DFT results

## ordered Sn0.5Ge0.5(11-20) [P3m1], 4.3 Å film, hydrogen-capped
PBEsol results
E_vac − E_VBM: 4.92 eV

## ordered Mg0.5Zn0.5S(11-20) [R3m], 3.9 Å film
optB88-vdW results
E_vac − E_VBM: 6.71 eV

## AlGaN2 [P-4m2], (100) surface, 11.0 Å film
r²SCAN results
E_vac − E_VBM: 5.79 eV

## BP [P63/mmc], free-standing 2D crystal, 3 layers
rVV10 results
E_vac − E_VBM: 5.21 eV

## K2Se3(110) [Cmc21], 17.9 Å film
HSE06@PBE results
E_vac − E_VBM: 4.81 eV

## BiSbTe3 [R3m], free-standing 2D crystal, 2 layers
LDA results
E_vac − E_VBM: 4.88 eV

## GaN(11-20) [R-3m], 6.3 Å film
PBE+D3(BJ) results
E_vac − E_VBM: 4.13 eV
expt.: GaN (P63mc): ionisation energy = 7.5 eV (p-type; sum of electron affinity and band gap)

## SbAs(11-20) [R3m], 6.1 Å film
LDA results
E_vac − E_VBM: 4.96 eV

## Zr2TiSe6 [C2/m], free-standing 2D crystal, 1 layer
LDA results
E_vac − E_VBM: 5.64 eV

## ordered BiSbS1.5TeSe0.5 [Cm], free-standing 2D crystal, 2 layers
RPBE+D3 results
remark: doubtful
E_vac − E_VBM: 4.46 eV

## TaPO5(100) [P4/nmm], 16.2 Å film
vdW-DF-cx results
E_vac − E_VBM: 7.57 eV

## hexagonal CdS(10-10), 18.1 Å film
PBE0@PBE results
E_vac − E_VBM: 6.99 eV
expt.: CdS (P63mc): ionisation energy = 7.21 eV

## wurtzite-derived MgGeN2(010), 13.3 Å film
PBE+D3 results
E_vac − E_VBM: 5.30 eV

## ordered In0.5Ga0.5P0.5As0.5(010) [Cm], 8.1 Å film
HSE06@PBE results
E_vac − E_VBM: 5.49 eV

## Al3As2Sb [I-4m2], (100) surface, 8.3 Å film
rSCAN results
E_vac − E_VBM: 5.28 eV

## MgZn5O6 [C2], (100) surface, 9.7 Å film
PBE+D3(BJ) results
E_vac − E_VBM: 6.13 eV